DFT results

V diffusion along the Σ7 (21-30)[0001] symmetric tilt grain boundary in hcp Ru by r²SCAN (remark: this method missed its lab check; may depend on the cell's width) -> migration barrier of the V interstitial or interstitialcy (along [4-510]) 3.35 eV